Simulation summary

Task: estimate the HSE06 result for B on Si's site next to F on C's site in 4H-SiC in P63mc (in its lowest form at each charge) (remark: not checked against measurements).
Answer: hydrostatic strain-induced shift in formation energy for charge state q = 0 at ΔV/V = -1.5% -35 meV, hydrostatic strain-induced shift in formation energy for charge state q = 0 at ΔV/V = +1.5% 26 meV, formation energy at -2% (001) biaxial strain relative to the unstrained crystal, q = 0 -345 meV, formation energy at +2% (001) biaxial strain relative to the unstrained crystal, q = 0 176 meV, change in defect formation energy at -1% strain under uniaxial stress along [100] for charge state 0, most favorable orientation -221 meV and change in defect formation energy at +1% strain under uniaxial stress along [100] for charge state 0, most favorable orientation -37 meV